Q: What does harmonic transition-state theory on rev-vdW-DF2 give for *MoCl2 → *MoCl + *Cl on Mo(110) predosed with iodine to 6.2 atoms nm⁻² (1.12 nm² surface supercell) (remark: this method missed its lab check on clean surfaces' barriers)?
A: The log10 of the forward rate constant in s⁻¹ at 200 °C is 7.8, the log10 of the forward rate constant in s⁻¹ at 300 °C is 8.6, the log10 of the forward rate constant in s⁻¹ at 400 °C is 9.2 and the log10 of the backward rate constant in site⁻¹ s⁻¹ at 300 °C and unit coverages is 4.1.

Task: estimate the harmonic transition-state theory on RPBE//rev-vdW-DF2 result for cleavage of H from the cyclic adsorbate cyclo[C(C(C)(CH3))CCC(CH)CHCH]*, leaving cyclo[C(C(C)(CH3))CCC(C)CHCH]* and H*, on Ru(0001).
Answer: log10 of the forward rate constant in s⁻¹ at 200 °C 8.7, log10 of the forward rate constant in s⁻¹ at 300 °C 9.6, log10 of the forward rate constant in s⁻¹ at 400 °C 10.2 and log10 of the backward rate constant in site⁻¹ s⁻¹ at 300 °C and unit coverages 8.1